Simulation summary

| Crystal | Case | Theory | Remark | Result |
|---|---|---|---|---|
| aqueous Zr(OH)3-OZr(OH)3 + H3PO4 reaction (Zr–O cleavage, ZrO2 cluster model) | explicit solvation by 2 extra H2O, etchant conc. 1 M, alternate mechanism to the lowest found, via initial addition of the new ligand to the metal | ωB97M-V/SMD//B3LYP-D4 | this method missed its lab check; the metal has fewer neighbors than in many solids, so may react far more easily than its film; the metal may hold too few waters; ωB97M-V's barriers on metals are below measured ones; forms with a further bridge, which can be much lower, were left out | Gibbs energy barrier at 25 °C (largest rise from the reactants or any minimum reached first) 62.6 kJ/mol |
| Si–C bond scission in Si(OH)2F–CH3 (low-k SiCOH cluster model) by HF together with H3O⁺ in water | explicit solvation by 3 extra waters, 1 molar etchant in preassociated form, associative channel | DLPNO-CCSD(T)/CBS//B3LYP-D4 plus ωB97M-V/SMD solvation | this method missed its lab check | Gibbs energy barrier at 25 °C (largest rise from the reactants or any minimum reached first) 155.9 kJ/mol; log10 of the Eyring rate per bond in s⁻¹ (25 °C, 1 mol/L of preassociated etchant) -14.5 |
| hydrolytic Si–O bond scission by water alone in aqueous SiF3-OZr(OH)3 (a molecular model of zirconium silicate) | in pure water, 3 extra waters treated explicitly, associative pathway other than the most favorable one found | LC-ωPBE-D3(BJ)/SMD//B3LYP-D4 | this method missed its lab check; the metal has fewer neighbors than in many solids, so may react far more easily than its film; the metal may hold too few waters; forms with a further bridge, which can be much lower, were left out | Gibbs energy barrier at 25 °C (largest rise from the reactants or any minimum reached first) 55.8 kJ/mol |
| rupture of the Si–N linkage upon HF2⁻ attack on Si(OH)3–NH2 (a molecular model of silicon nitride) in aqueous media | no explicit water beyond the model, etchant concentration 1 mol·L⁻¹, secondary associative path (not the lowest found) | DLPNO-CCSD(T)/CBS//B3LYP-D4 plus ωB97M-V/SMD solvation | this method missed its lab check; with so few waters the barrier may be far off; ωB97M-V's Si-N barriers are far below those from measured etch rates | Gibbs energy barrier at 25 °C (largest rise from the reactants or any minimum reached first) 62.3 kJ/mol |